Calculated properties

compound & symmetry & observed & theory & result \\
\hline
Ce$_{2}$GdAs$_{2}$ & R$\bar{3}$m, No. 166 & - & DFT-r2SCAN & volume per atom 30 A^3/atom \\
cubic perovskite KCaCl$_{3}$ & - & KCaCl3 (chlorocalcite (orthorhombic), Pnma): density = 2.16 g/cm³ & r2SCAN+rVV10 & mass per unit volume 2.05 g/cc; formation energy ΔE$_{cp}$ relative to the most competing phases 67 meV/atom; cohesive energy per atom 3.98 eV per atom \\